Task: estimate the r²SCAN result for MgCdHgTe3 in Imm2.
Answer: electron effective mass 0.10 m_0

Task: estimate the PBEsol result for Ca12N4As3P in Pm.
Answer: electron effective mass 0.36 m_0